Simulation summary

| crystal | symmetry | method | result |
|---|---|---|---|
| orthorhombic NiO4Se | #63 | r2SCAN+U shifted to the HSE06 gap | a-axis refractive index at 589 nm 1.88; nb(589 nm) 1.89; nc(589 nm) 1.92 |
| monoclinic Ga3V8 | #12 | r2SCAN | density of states at the Fermi energy 0.70 per eV per atom |
| monoclinic Ca3Li2O6Pu | #12 | r2SCAN | net spin moment 0.00 Bohr magnetons per atom |
| Y3Al2Si4 | C2/m | r2SCAN | Y 4d partial density of states at the Fermi level per eV per Y atom 0.42; Al 3p partial density of states at the Fermi level per eV per Al atom 0.22; Si 3p partial density of states at the Fermi level per eV per Si atom 0.20 |
| rhombohedral GaIr2RhSc4 | #166 | r2SCAN | absorptive part of the interband relative permittivity at 0.5 eV 77; absorptive part of the interband relative permittivity at 0.75 eV 78; absorptive part of the interband relative permittivity at 1 eV 52; absorptive part of the interband relative permittivity at 1.25 eV 25; absorptive part of the interband relative permittivity at 1.5 eV 15; absorptive part of the interband relative permittivity at 2 eV 8.7 |
| monoclinic CaNTe | #14 | HSE06 | calculated Eg^dir 2.46 eV; calculated band gap including spin-orbit coupling 2.14 eV; calculated direct gap Eg,dir with spin-orbit coupling included 2.24 eV |
| monoclinic MgSr2Zn2 | #15 | r2SCAN | 11 component of the elastic stiffness tensor in Voigt notation 47.8 GPa; 12 component of the elastic stiffness tensor in Voigt notation 15.7 GPa; 13 component of the elastic stiffness tensor in Voigt notation 22.7 GPa; 22 component of the elastic stiffness tensor in Voigt notation 45.5 GPa; 23 component of the elastic stiffness tensor in Voigt notation 24.1 GPa; 33 component of the elastic stiffness tensor in Voigt notation 50.9 GPa |
| NiAlW2O8 | P1 | r2SCAN+U | 24 component of the elastic stiffness tensor in Voigt notation 0.0 GPa; 25 component of the elastic stiffness tensor in Voigt notation 17.5 GPa; 26 component of the elastic stiffness tensor in Voigt notation 6.0 GPa; 34 component of the elastic stiffness tensor in Voigt notation 6.7 GPa; 35 component of the elastic stiffness tensor in Voigt notation 20.8 GPa; 36 component of the elastic stiffness tensor in Voigt notation -0.4 GPa |
| monoclinic NaO7P2Tm | #5 | r2SCAN shifted to the HSE06 gap | principal index of refraction at λ = 589 nm with vibration direction 35° from c 1.61; refractive index n at 46° from [100] (λ = 589 nm) 1.62; nb(589 nm) 1.63 |
| cubic CoH3Yb | #221 | r2SCAN | E_form -0.53 eV/atom |
| InTaO4 | Cmmm | r2SCAN | Ta quadrupolar coupling constant CQ (absolute value) 2375 MHz; frequency of the uppermost Ta NQR line 474 MHz |
| cubic MgRhRuTa | #216 | r2SCAN | absorptive part of the interband relative permittivity at 3 eV 23; absorptive part of the interband relative permittivity at 5 eV 12 |